We ran DFT (PBEsol) on tetragonal Pr2TaSbTe2 [P-4m2, #115] ((1,1) superlattice) and found that its ΔHf is -0.64 eV/atom.

We ran PET-OMat-S (machine-learned potential) on Sc2PBi [R-3m] and found that its second-order elastic constant C44 is 37.21 GPa, its max. Γ phonon freq. (computed cell) is 318.8 1/cm, its Poisson's ratio νH in the Hill approximation is 0.355, its polycrystalline longitudinal elastic wave velocity vl is 4.170 km/s, its shear sound speed (polycrystalline) is 1.977 km/s and its ΘD (elastic) is 234.3 K.

When WGe2 [I4/mmm] is calculated with SevenNet-0 (machine-learned potential), the second-order elastic constant C44 is 34.57 GPa, the Poisson's ratio νH in the Hill approximation is 0.375, the polycrystalline longitudinal elastic wave velocity vl is 4.386 km/s, the shear sound speed (polycrystalline) is 1.962 km/s and the ΘD (elastic) is 264.2 K.

We ran rev-vdW-DF2 on an isolated sheet of MoTe2 (molybdenum(IV) telluride) (parallel-stacked bilayer, Te on top of Te) and found that its length of lattice vector a is 3.539 Å, its mean NN distance is 2.731 Å, its thickness d from the bottommost to the topmost atom is 11.45 Å and its center-to-center interlayer distance is 7.823 Å.

We ran PBE+D3(BJ) on an isolated sheet of PtSe2 (platinum(IV) selenide) (bilayer, parallel stacking, Se over Pt) and found that its calculated band gap is 0.65 eV.

When a sheet of ZrTe2 (two layers, turned 180°, Te over a deeper Te) is calculated with DFT (r2SCAN), the electron work function is 4.94 eV.

When tetragonal WSi2 [I4/mmm] is calculated with LAK (remark: doubtful: it includes the strain energy of another functional's geometry), the ΔHf is -0.22 eV/atom. As measured, it has a formation enthalpy of -91.8 kJ/mol.

We ran mBJ on tetragonal ordered Sc0.5Al0.5N [I4_1/amd, #141] and found that its calculated band gap is 1.95 eV.

We ran PW91 on tetragonal Sr2ZrTiO6 [P4/mmm, #123] ((1,1) superlattice) (remark: doubtful) and found that its electron band mass is 0.68 m_0.

When monoclinic Co2Cu2AlGaAs2 [Pm, #6] ((1,1) superlattice) is calculated with DFT (PBEsol), the density of states within about 0.4 eV of the Fermi energy is 0.453 states/eV per atom.

When Hf2Ti2CN [P2] (2 + 2 superlattice) is calculated with PET-OMAD-S (machine-learned potential), the Hill shear modulus is 95.29 GPa and the polycrystalline Young's modulus (Hill) is 237.3 GPa.

We ran PBE+D3(BJ) on an isolated sheet of GaTe (gallium monotelluride) (bilayer, 180° twist, Te on top of Ga) and found that its EA is 4.06 eV.

We ran DFT (PBE) on monoclinic Cu4CoNiSn2 [C2/m, #12] ((2,2) superlattice) and found that its volume is 13.9 Å3/atom.

We ran DFT (PBEsol) on wurtzite AlN [P63mc] and found that its density is 3.249 g/cm^3, its mean NN distance is 1.892 Å, its length of lattice vector a is 3.114 Å, its c is 4.988 Å and its mean bond length at the Al site for 4-fold coordination is 1.895 Å. When AlN (P63mc) is measured, the density is 3.26 g/cm³ (wurtzite, 300 K) and a = 3.11 Å (hP4).

When orthorhombic WSiGe [Cmme, #67] ((2,2) superlattice) is calculated with PET-MAD-S 1.6 (machine-learned potential), the volume is 14.2 Å3/atom.

When a sheet of Bi2Te3 (two layers, turned 180°, Te over Te) is calculated with PBE+D3(BJ), the EA is 4.31 eV.